Within r2SCAN meta-GGA, Ag2Mg3(AsO4)3 [C2/c] is found to have a nearest-neighbour As–O distance of 1.68 Å, a nearest-neighbour Mg–O distance of 2.04 Å and a nearest-neighbour Ag–O distance of 2.10 Å.

Within r²SCAN+rVV10, KSnCl3 [R3c] is found to have an in-plane electron effective mass m*_ab of 1.6 m_0 and an electron effective mass along c of 2.2 m_0.

Rh2InSn [P4/mmm] was studied in r2SCAN meta-GGA, where its reflectance at a wavelength of 450 nm equals 48 %, its reflectance at a wavelength of 550 nm equals 51 %, its reflectance at a wavelength of 633 nm equals 49 % and its reflectance at a wavelength of 650 nm equals 48 %.

Within r2SCAN meta-GGA, Sc₄Ag₂ZnAl [#166] (remark: metallic, and in good metals electrons carry most of the heat) is found to have a bulk modulus divided by modulus of rigidity of 2.41, a compressional wave velocity of 5.06 km s⁻¹, a v_t of 2.62 km s⁻¹, an average sound velocity of 2.93 km s⁻¹, a T_Debye of 323 K and a minimum lattice thermal conductivity of 0.79 W/(m K).